First-principles data

formula & space group & system & functional & remark & result & lab value \\
\hline
cesium potassium indium iodide (Cs$_{2}$KIn$_{2}$I$_{5}$) & C2/m & - & GGA-PBEsol & - & mean clamped-ion dielectric constant 4.217; static refractive index n(0) averaged over directions 2.054 & - \\
Zn$_{2}$TeSe & Cm & (001) in-plane biaxial strain of +2.4% & GGA-PBEsol & doubtful & mean clamped-ion dielectric constant 6.910; static refractive index n(0) averaged over directions 2.629 & - \\
SbInO$_{3}$ & Pnma & - & HLE16 & - & mean clamped-ion dielectric constant 4.836; static refractive index n(0) averaged over directions 2.199 & - \\
hexagonal cadmium selenide & - & uniaxial strain ε = -1.5% along [11-20] & r²SCAN & doubtful & mean clamped-ion dielectric constant 6.401; average lattice thermal conductivity at room temperature 7.690 W/mK; lattice thermal conductivity perpendicular to the c axis at room temperature 7.499 W/mK; lattice thermal conductivity κ$_{L}$ along c at room temperature 8.071 W/mK; direction-averaged lattice contribution to the thermal conductivity at room temperature with every element isotopically pure 7.886 W/mK; static refractive index n(0) averaged over directions 2.530 & CdSe (hexagonal, P63mc): thermal conductivity = 6.9 W/(m K) (single crystal, along c, undoped); unstrained CdSe (P63mc): thermal conductivity = 9 W/(m K) (300 K, approximate); unstrained CdSe (hexagonal, point group 6mm, P63mc): thermal conductivity = 6.2 W/(m K) (single crystal, in the basal plane, 293 K); unstrained CdSe (wurtzite, P63mc): electronic permittivity = 6.1 (averaged), refractive index = 2.55 (at 860 nm) \\
Ta$_{4}$Sr$_{2}$Ca$_{3}$Ba$_{3}$O$_{18}$ & P-6 & - & SG4 & - & mean clamped-ion dielectric constant 3.826; static refractive index n(0) averaged over directions 1.956; Δn (n$_{e}$ − n$_{o}$) -0.127 & - \\
Cu4TiTe4 & I-42m & +1.5% uniaxial strain along [110], other dimensions held & GGA-PBEsol & doubtful & mean clamped-ion dielectric constant 13.53; static refractive index n(0) averaged over directions 3.679 & - \\
Cs$_{2}$GeCl$_{2}$Br$_{2}$ & I4/mmm & - & r²SCAN & doubtful: two programs disagree under PBEsol & mean clamped-ion dielectric constant 3.873; static refractive index n(0) averaged over directions 1.968 & - \\
hexagonal BaNiO3 & P63mc, hexagonal & - & GGA-PBEsol & doubtful & mean clamped-ion dielectric constant 6.335; static refractive index n(0) averaged over directions 2.517 & - \\
Rb2AgInCl6 & Fm-3m & on the lattice of Rb2AgGaCl6 & GGA-PBEsol & doubtful & mean clamped-ion dielectric constant 4.028; static refractive index n(0) averaged over directions 2.007 & - \\
barium yttrium oxide (Ba$_{2}$Y$_{2}$O$_{5}$) & C2/m & uniaxial strain ε = -1.5% along [100] & r2SCAN+D3(BJ)-ATM & - & mean clamped-ion dielectric constant 3.923; static refractive index n(0) averaged over directions 1.981 & - \\
rubidium sodium cadmium phosphide (RbNaCd$_{2}$P$_{2}$) & P4mm & - & r2SCAN+D4 & doubtful & mean clamped-ion dielectric constant 8.091; static refractive index n(0) averaged over directions 2.845 & - \\
CaRbAt$_{3}$ & P6$_{3}$/mmc & - & GGA-PBEsol & - & mean clamped-ion dielectric constant 4.037; static refractive index n(0) averaged over directions 2.009; Δn (n$_{e}$ − n$_{o}$) -0.021 & - \\
ZnZrF$_{6}$ (zinc hexafluorozirconate) & R-3 & uniaxial strain ε = -1.6% along [0001] & HLE16 & - & mean clamped-ion dielectric constant 1.927; static refractive index n(0) averaged over directions 1.388; Δn (n$_{e}$ − n$_{o}$) -0.005 & - \\
RhCaO$_{6}$I & P312 & in the BaRhO$_{6}$I lattice & GGA-PBEsol & doubtful & mean clamped-ion dielectric constant 6.134; static refractive index n(0) averaged over directions 2.477 & - \\
thallium niobium oxide (TlNbO$_{4}$) & Pnc2 & - & AK13 & - & mean clamped-ion dielectric constant 5.711; static refractive index n(0) averaged over directions 2.390 & - \\
InAl2NP2 & Imm2 & - & GGA-PBEsol & doubtful & mean clamped-ion dielectric constant 8.840; static refractive index n(0) averaged over directions 2.973 & - \\